Computed values

[r²SCAN+rVV10] 0.5 ML O(3-fold hollow)/Mo(110)-(2×1), surface Mo atom (bonded to 2 O and 10 Mo, and to N of the adsorbate; 1.0 Å below the adsorbate-free surface's top heavy atom) beside reacted Hf(NMe2)4 (split into C6H18HfN3 (on Mo and O) and C2H6N (on Mo)), coverage 0.89 per nm² (remark: other products may be lower): d_Mo-O = 2.08 Å, shortest Mo–Mo bond = 2.57 Å, longest Mo–Mo bond length = 3.25 Å, Mo–N(ads) bond length = 2.21 Å